* Si–N bond cleavage by H3PO4 at SiF2-NH in the SiF2NH(SiH2NH)3 ring (silicon nitride cluster model) in aqueous solution, 3 extra explicit H2O, [etchant] = 1 M, associative pathway: ωB97M-V/SMD//B3LYP-D4 (remark: this method missed its lab check) Gibbs energy of the reactant complex relative to the separated reactants (25 °C) 29.3 kJ/mol, Gibbs energy of the first transition state relative to the separated reactants (Si-O forms and H transfer, 25 °C) 49.3 kJ/mol, Gibbs energy of the first intermediate relative to the separated reactants (adduct, 25 °C) -8.0 kJ/mol, Gibbs energy of the second intermediate relative to the separated reactants (adduct, 25 °C) -2.8 kJ/mol, Gibbs energy of the second transition state relative to the separated reactants (Si-N breaks, 25 °C) 27.0 kJ/mol, Gibbs energy of the product complex relative to the separated reactants (25 °C) -36.1 kJ/mol
* aqueous cleavage of the Ge-N bond of Ge(OH)3-NHGeH3 (a cluster model of germanium oxynitride) by H2O2 (keeping its O-O bond), 3 extra explicit H2O, [etchant] = 1 M, associative pathway: r2SCAN-D4/SMD//B3LYP-D4 (remark: this method missed its lab check) Gibbs energy of the reactant complex relative to the separated reactants (25 °C) 8.5 kJ/mol, Gibbs energy of the first transition state relative to the separated reactants (Ge-O forms and 2 H transfers, 25 °C) 33.1 kJ/mol, Gibbs energy of the first intermediate relative to the separated reactants (adduct, 25 °C) -15.8 kJ/mol, Gibbs energy of the second transition state relative to the separated reactants (Ge-O forms and 3 H transfers, 25 °C) 19.9 kJ/mol, Gibbs energy of the second intermediate relative to the separated reactants (adduct, 25 °C) 3.7 kJ/mol, Gibbs energy of the third transition state relative to the separated reactants (Ge-O breaks, 25 °C) 16.5 kJ/mol
* aqueous cleavage of the Si-Si bond of SiH(OSiH3)2-SiH3 (a cluster model of silicon's native oxide) by acid hydrolysis with H3O⁺, 3 extra explicit H2O, [etchant] = 1 M, direct route, no adduct: ωB97M-V/C-PCM//B3LYP-D4 (remark: this method missed its lab check; probably too high, as the hydronium must stay beside the bond) Gibbs energy of the reactant complex relative to the separated reactants (25 °C) 49.6 kJ/mol, Gibbs energy of the transition state relative to the separated reactants (Si-O forms, Si-Si breaks and 2 H transfers, 25 °C) 168.2 kJ/mol, Gibbs energy of the product complex relative to the separated reactants (25 °C) -66.8 kJ/mol
* solution-phase oxidation of the Si-Si linkage of SiH3-SiH3 (a molecular cluster representing silicon) by H2O2 in water, 1 additional explicit water molecule(s), etchant 1 mol/L, single-step oxidation: LC-ωPBE-D3(BJ)/SMD//B3LYP-D4 (remark: this method missed its lab check) Gibbs energy of the reactant complex relative to the separated reactants (25 °C) 28.0 kJ/mol, Gibbs energy of the transition state relative to the separated reactants (2 Si-O bonds form, Si-Si breaks and O-O breaks, 25 °C) 150.0 kJ/mol, Gibbs energy of the product complex relative to the separated reactants (25 °C) -467.7 kJ/mol
* Si-N bond-breaking reaction in wet etching of silicon nitride by aqueous HF plus H3O⁺ (cluster model Si(NH2)3-NHSi(OH)3), 3 extra explicit H2O, [preassociated etchant] = 1 M, associative mechanism: LC-ωPBE-D3(BJ)/SMD//B3LYP-D4 (remark: this method missed its lab check) Gibbs energy of the reactant complex relative to the separated reactants (25 °C) -48.3 kJ/mol, Gibbs energy of the second transition state relative to the separated reactants (Si-O forms, 25 °C) -82.3 kJ/mol
* aqueous cleavage of the Si-O bond of SiF2-O in the ring SiF2O(SiH2O)3 (a cluster model of SiO2) by H3PO4, 3 extra explicit H2O, [etchant] = 1 M, associative pathway: r2SCAN-D4/SMD//B3LYP-D4 (remark: this method missed its lab check) Gibbs energy of the reactant complex relative to the separated reactants (25 °C) 15.8 kJ/mol, Gibbs energy of the first transition state relative to the separated reactants (Si-O forms, 25 °C) 21.6 kJ/mol, Gibbs energy of the first intermediate relative to the separated reactants (adduct, 25 °C) 15.9 kJ/mol, Gibbs energy of the second intermediate relative to the separated reactants (adduct, 25 °C) 47.8 kJ/mol, Gibbs energy of the third transition state relative to the separated reactants (Si-O breaks, 25 °C) 55.6 kJ/mol, Gibbs energy of the product complex relative to the separated reactants (25 °C) 27.4 kJ/mol
* the aqueous cleavage of the Si-N bond of Si(OSi(OH)3)(OH)2-NHSiH3 (a cluster model of nitride with silica on it) by OH⁻ with N(CH3)4⁺, 3 further explicit waters, etchant at 1 mol/L, its parts already together, associative path: r2SCAN-D4/SMD//B3LYP-D4 (remark: this method missed its lab check) Gibbs energy of the reactant complex relative to the separated reactants (25 °C) -41.5 kJ/mol, Gibbs energy of the first transition state relative to the separated reactants (Si-O forms and H transfer, 25 °C) 7.1 kJ/mol, Gibbs energy of the first intermediate relative to the separated reactants (adduct, 25 °C) -7.5 kJ/mol, Gibbs energy of the second transition state relative to the separated reactants (H transfer, 25 °C) 6.7 kJ/mol, Gibbs energy of the second intermediate relative to the separated reactants (adduct, 25 °C) -8.1 kJ/mol, Gibbs energy of the product complex relative to the separated reactants (25 °C) -67.7 kJ/mol
* aqueous-phase attack of the H2F3⁻ ion that cleaves the Si–N bond of Si(NH2)(OH)2-NHSiH3 (a cluster representing silicon nitride), 3 extra explicit H2O, [etchant] = 1 M, associative pathway: r2SCAN-D4/SMD//B3LYP-D4 (remark: this method missed its lab check) Gibbs energy of the reactant complex relative to the separated reactants (25 °C) -12.7 kJ/mol, Gibbs energy of the first transition state relative to the separated reactants (Si-F forms, 25 °C) 4.5 kJ/mol, Gibbs energy of the first intermediate relative to the separated reactants (adduct, 25 °C) -50.0 kJ/mol, Gibbs energy of the second transition state relative to the separated reactants (H transfer, 25 °C) -21.9 kJ/mol, Gibbs energy of the second intermediate relative to the separated reactants (adduct, 25 °C) -45.4 kJ/mol, Gibbs energy of the third transition state relative to the separated reactants (Si-N breaks, 25 °C) -21.4 kJ/mol
* the aqueous oxidation of the Si-H bond of Si(SiH3)3-H (a cluster model of silicon) by Cl2, 3 further explicit waters, etchant at 1 mol/L: r2SCAN-D4/SMD//B3LYP-D4 (remark: this method missed its lab check) Gibbs energy of the reactant complex relative to the separated reactants (25 °C) 30.2 kJ/mol, Gibbs energy of the product complex relative to the separated reactants (25 °C) -278.9 kJ/mol
* Si-Si scission by OH⁻(aq) (Si model cluster: Si(SiH3)2(OH)-SiH3), 6 extra explicit H2O, [etchant] = 1 M, associative pathway: PBE0-D3(BJ)/SMD//B3LYP-D4 (remark: this method missed its lab check) Gibbs energy of the reactant complex relative to the separated reactants (25 °C) -23.1 kJ/mol, Gibbs energy of the first transition state relative to the separated reactants (Si-O forms and H transfer, 25 °C) 30.3 kJ/mol, Gibbs energy of the first intermediate relative to the separated reactants (adduct, 25 °C) 14.7 kJ/mol, Gibbs energy of the second transition state relative to the separated reactants (Si-Si breaks, 25 °C) 33.3 kJ/mol, Gibbs energy of the second intermediate relative to the separated reactants (with the bond broken and a new group on the center, 25 °C) 8.5 kJ/mol, Gibbs energy of the third transition state relative to the separated reactants (H transfer, 25 °C) 6.9 kJ/mol
* aqueous cleavage of the Ge-O bond of Ge(GeH3)2(OH)-OGeH3 (a cluster model of germanium's native oxide) by acid hydrolysis with H3O⁺, 3 extra explicit H2O, [etchant] = 1 M, associative pathway: ωB97M-V/SMD//B3LYP-D4 (remark: this method missed its lab check) Gibbs energy of the reactant complex relative to the separated reactants (25 °C) 15.5 kJ/mol, Gibbs energy of the first transition state relative to the separated reactants (Ge-O forms, 25 °C) 30.9 kJ/mol, Gibbs energy of the intermediate relative to the separated reactants (adduct, 25 °C) 26.9 kJ/mol, Gibbs energy of the second transition state relative to the separated reactants (Ge-O breaks and H transfer, 25 °C) 30.0 kJ/mol, Gibbs energy of the product complex relative to the separated reactants (25 °C) 21.9 kJ/mol
* aqueous Ge–O bond-breaking reaction between H2O and Ge(OH)3-OSiH3 (a molecular model of the oxide of SiGe), 2 additional explicit water molecules, pure water, associative mechanism: ωB97M-V/SMD//B3LYP-D4 (remark: this method missed its lab check) Gibbs energy of the reactant complex relative to the separated reactants (25 °C) 18.1 kJ/mol, Gibbs energy of the first intermediate relative to the separated reactants (adduct, 25 °C) 28.3 kJ/mol, Gibbs energy of the second intermediate relative to the separated reactants (adduct, 25 °C) 61.4 kJ/mol, Gibbs energy of the third transition state relative to the separated reactants (2 H transfers, 25 °C) 62.4 kJ/mol, Gibbs energy of the third intermediate relative to the separated reactants (adduct, 25 °C) 44.2 kJ/mol, Gibbs energy of the product complex relative to the separated reactants (25 °C) 25.3 kJ/mol
* reaction Si(OH)3-SiH2BH3⁻ + OH⁻ in water that cleaves the Si-Si bond (cluster model of B-doped silicon), 3 extra explicit H2O, [etchant] = 1 M, associative pathway: ωB97M-V/C-PCM//B3LYP-D4 (remark: this method missed its lab check; continuum solvation is poor at so high a charge) Gibbs energy of the reactant complex relative to the separated reactants (25 °C) -3.0 kJ/mol, Gibbs energy of the first transition state relative to the separated reactants (Si-O forms, 25 °C) 48.5 kJ/mol, Gibbs energy of the intermediate relative to the separated reactants (adduct, 25 °C) 40.5 kJ/mol, Gibbs energy of the second transition state relative to the separated reactants (Si-Si breaks and H transfer, 25 °C) 71.3 kJ/mol, Gibbs energy of the product complex relative to the separated reactants (25 °C) -122.9 kJ/mol
* the aqueous cleavage of the Si-O bond of Si(OH)2-O in the ring Si(OH)2O(SiH2O)4 (a cluster model of SiO2) by water (helped by NH3), 3 further explicit waters, etchant at 1 mol/L, associative path: r2SCAN-D4/SMD//B3LYP-D4 (remark: this method missed its lab check) Gibbs energy of the reactant complex relative to the separated reactants (25 °C) -6.6 kJ/mol, Gibbs energy of the first transition state relative to the separated reactants (Si-O forms and H transfer, 25 °C) 34.2 kJ/mol, Gibbs energy of the intermediate relative to the separated reactants (adduct, 25 °C) 28.1 kJ/mol, Gibbs energy of the second transition state relative to the separated reactants (Si-O breaks, 25 °C) 49.3 kJ/mol, Gibbs energy of the product complex relative to the separated reactants (25 °C) 2.2 kJ/mol
* cleavage of the Hf–O bond by aqueous F⁻ in the Hf(OH)3-OHf(OH)3 cluster model of HfO2, with 6 extra explicit water molecules and 1 M etchant, route where the new group first attaches to the metal: ωB97M-V/C-PCM//B3LYP-D4 (remark: this method missed its lab check; includes the metal's uptake of water; the metal may hold too few waters; forms with a further bridge, which can be much lower, were left out) Gibbs energy of the reactant complex relative to the separated reactants (25 °C) -172.9 kJ/mol, Gibbs energy of the first transition state relative to the separated reactants (Hf-F forms, 25 °C) -146.9 kJ/mol, Gibbs energy of the intermediate relative to the separated reactants (with the bond whole and a new group other than water on the metal, 25 °C) -206.5 kJ/mol, Gibbs energy of the second transition state relative to the separated reactants (Hf-O breaks, 25 °C) -159.4 kJ/mol, Gibbs energy of the product complex relative to the separated reactants (25 °C) -201.6 kJ/mol
* Si-O bond cleavage in Si(OH)3-OH by H3PO4 in aqueous solution, 4 extra explicit H2O, [etchant] = 1 M, associative pathway: LC-ωPBE-D3(BJ)/SMD//B3LYP-D4 (remark: this method missed its lab check) Gibbs energy of the reactant complex relative to the separated reactants (25 °C) 9.9 kJ/mol, Gibbs energy of the first transition state relative to the separated reactants (Si-O forms, 25 °C) 66.7 kJ/mol, Gibbs energy of the first intermediate relative to the separated reactants (adduct, 25 °C) 54.9 kJ/mol, Gibbs energy of the second transition state relative to the separated reactants (H transfer, 25 °C) 61.7 kJ/mol, Gibbs energy of the second intermediate relative to the separated reactants (adduct, 25 °C) 57.7 kJ/mol, Gibbs energy of the third intermediate relative to the separated reactants (adduct, 25 °C) 47.3 kJ/mol
* oxidative attack of ClO⁻ on the Si–Si bond of the SiH(OH)2–SiH3 cluster model of Si in water, stepwise oxidation mechanism, 3 additional explicit waters, etchant concentration 1 mol/L: DLPNO-CCSD(T)/CBS//B3LYP-D4 plus ωB97M-V/SMD solvation (remark: this method missed its lab check) Gibbs energy of the reactant complex relative to the separated reactants (25 °C) 16.9 kJ/mol, Gibbs energy of the first transition state relative to the separated reactants (Si-O forms, 25 °C) 37.3 kJ/mol, Gibbs energy of the intermediate relative to the separated reactants (adduct, 25 °C) 21.0 kJ/mol, Gibbs energy of the second transition state relative to the separated reactants (Si-O forms, Si-Si breaks and O-Cl breaks, 25 °C) 34.7 kJ/mol, Gibbs energy of the product complex relative to the separated reactants (25 °C) -523.0 kJ/mol
* the aqueous cleavage of the Si-F bond of Si(OH)3-F by water, 2 further explicit waters, in pure water, associative path: r2SCAN-D4/SMD//B3LYP-D4 (remark: this method missed its lab check) Gibbs energy of the reactant complex relative to the separated reactants (25 °C) 2.2 kJ/mol, Gibbs energy of the first transition state relative to the separated reactants (Si-O forms, 25 °C) 33.0 kJ/mol, Gibbs energy of the first intermediate relative to the separated reactants (adduct, 25 °C) 30.2 kJ/mol, Gibbs energy of the second intermediate relative to the separated reactants (adduct, 25 °C) 51.0 kJ/mol, Gibbs energy of the third transition state relative to the separated reactants (Si-F breaks and 2 H transfers, 25 °C) 66.4 kJ/mol, Gibbs energy of the product complex relative to the separated reactants (25 °C) 27.5 kJ/mol
* the aqueous oxidation of the Si-Sb bond of SiH2(OH)-SbH2 (a cluster model of antimony-doped silicon) by H2O2 with HF, 3 further explicit waters, etchant at 1 mol/L, its parts already together, one-step oxidation: ωB97M-V/SMD//B3LYP-D4 (remark: this method missed its lab check) Gibbs energy of the reactant complex relative to the separated reactants (25 °C) 19.6 kJ/mol, Gibbs energy of the transition state relative to the separated reactants (Si-O forms, Sb-O forms, Si-Sb breaks, O-O breaks and 3 H transfers, 25 °C) 91.4 kJ/mol, Gibbs energy of the product complex relative to the separated reactants (25 °C) -434.4 kJ/mol
* the aqueous cleavage of the Ga-O bond of Ga(OH)F(H2O)-OGa(OH)2(H2O) (a cluster model of Ga2O3) by HCl, 3 further explicit waters, etchant at 1 mol/L, its parts already together, a path on which the metal first binds the new group: ωB97M-V/C-PCM//B3LYP-D4 (remark: this method missed its lab check; includes the metal's uptake of water; the metal may hold too few waters; forms with a further bridge, which can be much lower, were left out) Gibbs energy of the reactant complex relative to the separated reactants (25 °C) -77.4 kJ/mol, Gibbs energy of the first transition state relative to the separated reactants (Ga-Cl forms, 25 °C) -44.8 kJ/mol, Gibbs energy of the intermediate relative to the separated reactants (with the bond whole and a new group other than water on the metal, 25 °C) -84.9 kJ/mol, Gibbs energy of the second transition state relative to the separated reactants (Ga-O breaks, 25 °C) -33.5 kJ/mol, Gibbs energy of the product complex relative to the separated reactants (25 °C) -54.4 kJ/mol
* In–N bond cleavage in InCl2(H2O)-NHIn(OH)2(H2O) (a cluster model of InN) by H3PO4 in aqueous solution, with 3 extra explicit water molecules and 1 M etchant, route where the new group first attaches to the metal: r2SCAN-D4/SMD//B3LYP-D4 (remark: this method missed its lab check; includes the metal's uptake of water; the metal may hold too few waters; forms with a further bridge, which can be much lower, were left out) Gibbs energy of the reactant complex relative to the separated reactants (25 °C) -67.7 kJ/mol, Gibbs energy of the first transition state relative to the separated reactants (In-O forms, 25 °C) -63.6 kJ/mol, Gibbs energy of the first intermediate relative to the separated reactants (with the bond whole and a new group other than water on the metal, 25 °C) -89.9 kJ/mol, Gibbs energy of the second transition state relative to the separated reactants (In-O forms, 25 °C) -80.9 kJ/mol, Gibbs energy of the second intermediate relative to the separated reactants (with the bond whole and a new group other than water on the metal, 25 °C) -81.7 kJ/mol, Gibbs energy of the third transition state relative to the separated reactants (In-N breaks, In-O breaks and H transfer, 25 °C) -21.0 kJ/mol
* In-As bond breaking by H2O in the water-solvated In(OH)2(H2O)-AsH2 cluster model of InAs, pure-water hydrolysis, 4 explicit water molecules added: ωB97M-V/C-PCM//B3LYP-D4 (remark: this method missed its lab check; includes the metal's uptake of water; the metal may hold too few waters) Gibbs energy of the reactant complex relative to the separated reactants (25 °C) -19.3 kJ/mol, Gibbs energy of the first transition state relative to the separated reactants (H transfer, 25 °C) 100.2 kJ/mol, Gibbs energy of the intermediate relative to the separated reactants (with the bond whole and no new group other than water on the metal, 25 °C) 42.0 kJ/mol, Gibbs energy of the product complex relative to the separated reactants (25 °C) 45.0 kJ/mol
* Zr–O bond cleavage in Zr(OH)3-OZr(OH)3 (a cluster model of ZrO2) by HF in aqueous solution, no further explicit waters, etchant at 1 mol/L, a path on which the metal first binds the new group: LC-ωPBE-D3(BJ)/SMD//B3LYP-D4 (remark: this method missed its lab check; includes the metal's uptake of water; the metal may hold too few waters; forms with a further bridge, which can be much lower, were left out) Gibbs energy of the reactant complex relative to the separated reactants (25 °C) -17.2 kJ/mol, Gibbs energy of the first transition state relative to the separated reactants (Zr-F forms and H transfer, 25 °C) -12.4 kJ/mol, Gibbs energy of the first intermediate relative to the separated reactants (with the bond whole and a new group other than water on the metal, 25 °C) -76.3 kJ/mol, Gibbs energy of the second transition state relative to the separated reactants (H transfer, 25 °C) -15.8 kJ/mol, Gibbs energy of the second intermediate relative to the separated reactants (with the bond whole and a new group other than water on the metal, 25 °C) -59.3 kJ/mol, Gibbs energy of the third transition state relative to the separated reactants (Zr-O breaks, 25 °C) -23.1 kJ/mol
* Si–H bond oxidation in SiH2(OH)-H by aqueous H2O2, stepwise oxidation mechanism, 3 additional explicit waters, etchant concentration 1 mol/L: DLPNO-CCSD(T)/CBS//B3LYP-D4 plus ωB97M-V/SMD solvation (remark: this method missed its lab check) Gibbs energy of the reactant complex relative to the separated reactants (25 °C) 25.7 kJ/mol, Gibbs energy of the intermediate relative to the separated reactants (adduct, 25 °C) 90.6 kJ/mol, Gibbs energy of the second transition state relative to the separated reactants (H-O forms, Si-H breaks, O-O breaks and H transfer, 25 °C) 119.8 kJ/mol, Gibbs energy of the product complex relative to the separated reactants (25 °C) -435.2 kJ/mol
* oxidation of the Si-Si bond in the silicon cluster model Si(OH)3-SiH2SiH3 by H2O2 in aqueous solution, stepwise oxidation mechanism, 3 additional explicit waters, etchant concentration 1 mol/L: ωB97M-V/SMD//B3LYP-D4 (remark: this method missed its lab check) Gibbs energy of the reactant complex relative to the separated reactants (25 °C) 20.7 kJ/mol, Gibbs energy of the first transition state relative to the separated reactants (Si-O forms and H transfer, 25 °C) 70.2 kJ/mol, Gibbs energy of the intermediate relative to the separated reactants (adduct, 25 °C) 70.2 kJ/mol, Gibbs energy of the second transition state relative to the separated reactants (Si-O forms, Si-Si breaks, O-O breaks and H transfer, 25 °C) 107.4 kJ/mol, Gibbs energy of the product complex relative to the separated reactants (25 °C) -524.2 kJ/mol
* SiH(CH3)2-OSiH3 (cluster model of a silylated oxide or low-k film) undergoing Si-O bond cleavage by F⁻ in water, 3 extra explicit H2O, [etchant] = 1 M, associative pathway: DLPNO-CCSD(T)/CBS//B3LYP-D4 plus ωB97M-V/SMD solvation (remark: this method missed its lab check) Gibbs energy of the reactant complex relative to the separated reactants (25 °C) 42.0 kJ/mol, Gibbs energy of the first transition state relative to the separated reactants (Si-F forms, 25 °C) 61.5 kJ/mol, Gibbs energy of the intermediate relative to the separated reactants (adduct, 25 °C) 59.4 kJ/mol, Gibbs energy of the second transition state relative to the separated reactants (Si-O breaks, 25 °C) 73.9 kJ/mol, Gibbs energy of the product complex relative to the separated reactants (25 °C) 58.5 kJ/mol
* reaction of Zr(OH)2F–OZr(OH)3 (model compound for ZrO2) with HF and the H3O⁺ ion that cleaves the Zr–O linkage in water, 1 M pre-complexed etchant, +3 explicit H2O, new metal-ligand bond forms first: ωB97M-V/C-PCM//B3LYP-D4 (remark: this method missed its lab check; includes the metal's uptake of water; the metal may hold too few waters; forms with a further bridge, which can be much lower, were left out) Gibbs energy of the reactant complex relative to the separated reactants (25 °C) -179.2 kJ/mol, Gibbs energy of the first transition state relative to the separated reactants (Zr-F forms, 25 °C) -152.9 kJ/mol, Gibbs energy of the second transition state relative to the separated reactants (2 H transfers, 25 °C) -185.8 kJ/mol, Gibbs energy of the third transition state relative to the separated reactants (Zr-O breaks, 25 °C) -177.0 kJ/mol
* the aqueous cleavage of the Ge-Si bond of Ge(SiH3)3-SiH3 (a cluster model of SiGe) by acid hydrolysis with H3O⁺, 3 further explicit waters, etchant at 1 mol/L, dissociative path: ωB97M-V/C-PCM//B3LYP-D4 (remark: this method missed its lab check) Gibbs energy of the reactant complex relative to the separated reactants (25 °C) 46.0 kJ/mol, Gibbs energy of the first transition state relative to the separated reactants (Ge-Si breaks and 2 H transfers, 25 °C) 208.1 kJ/mol, Gibbs energy of the intermediate relative to the separated reactants (with the bond broken and nothing in its place, 25 °C) 155.0 kJ/mol, Gibbs energy of the second transition state relative to the separated reactants (Ge-O forms, 25 °C) 177.7 kJ/mol, Gibbs energy of the product complex relative to the separated reactants (25 °C) 57.7 kJ/mol
* the aqueous cleavage of the Si-N bond of Si(NH2)F2-NHSiH3 (a cluster model of silicon nitride) by H2PO4⁻, 3 further explicit waters, etchant at 1 mol/L, associative path: LC-ωPBE-D3(BJ)/SMD//B3LYP-D4 (remark: this method missed its lab check) Gibbs energy of the reactant complex relative to the separated reactants (25 °C) 19.2 kJ/mol, Gibbs energy of the first transition state relative to the separated reactants (Si-O forms and H transfer, 25 °C) 31.0 kJ/mol, Gibbs energy of the first intermediate relative to the separated reactants (adduct, 25 °C) -37.9 kJ/mol, Gibbs energy of the second transition state relative to the separated reactants (Si-O forms, 25 °C) -4.8 kJ/mol, Gibbs energy of the second intermediate relative to the separated reactants (adduct, 25 °C) -22.8 kJ/mol, Gibbs energy of the third transition state relative to the separated reactants (H transfer, 25 °C) -20.5 kJ/mol
* the aqueous cleavage of the Sn-O bond of SnF3-OSn(OH)3 (a cluster model of SnO2) by HF, 3 further explicit waters, etchant at 1 mol/L, a path on which the metal first binds the new group: PBE0-D3(BJ)/SMD//B3LYP-D4 (remark: this method missed its lab check; includes the metal's uptake of water; the metal may hold too few waters; forms with a further bridge, which can be much lower, were left out) Gibbs energy of the reactant complex relative to the separated reactants (25 °C) -126.3 kJ/mol, Gibbs energy of the first transition state relative to the separated reactants (Sn-F forms and H transfer, 25 °C) -85.5 kJ/mol, Gibbs energy of the intermediate relative to the separated reactants (with the bond whole and a new group other than water on the metal, 25 °C) -156.8 kJ/mol, Gibbs energy of the second transition state relative to the separated reactants (Sn-O breaks, 25 °C) -91.5 kJ/mol, Gibbs energy of the product complex relative to the separated reactants (25 °C) -133.7 kJ/mol
* aqueous cleavage of the Si-O bond of Si(OH)3-OC(O)CH3 (a cluster model of deposited SiO2) by water, 3 additional explicit water molecules, pure water, associative mechanism: r2SCAN-D4/SMD//B3LYP-D4 (remark: this method missed its lab check) Gibbs energy of the reactant complex relative to the separated reactants (25 °C) 1.8 kJ/mol, Gibbs energy of the first transition state relative to the separated reactants (Si-O forms, 25 °C) 33.1 kJ/mol, Gibbs energy of the intermediate relative to the separated reactants (adduct, 25 °C) 20.6 kJ/mol, Gibbs energy of the product complex relative to the separated reactants (25 °C) -16.7 kJ/mol
* Si-O bond cleavage in the Si(OH)3-OC(O)CH3 cluster model of deposited SiO2 by HF in aqueous solution, 3 extra explicit H2O, [etchant] = 1 M, associative pathway: r2SCAN-D4/SMD//B3LYP-D4 (remark: this method missed its lab check) Gibbs energy of the reactant complex relative to the separated reactants (25 °C) 9.7 kJ/mol, Gibbs energy of the first transition state relative to the separated reactants (Si-F forms and 2 H transfers, 25 °C) 31.7 kJ/mol, Gibbs energy of the first intermediate relative to the separated reactants (adduct, 25 °C) 4.2 kJ/mol, Gibbs energy of the second transition state relative to the separated reactants (H transfer, 25 °C) -1.4 kJ/mol, Gibbs energy of the second intermediate relative to the separated reactants (adduct, 25 °C) -1.6 kJ/mol, Gibbs energy of the product complex relative to the separated reactants (25 °C) -29.4 kJ/mol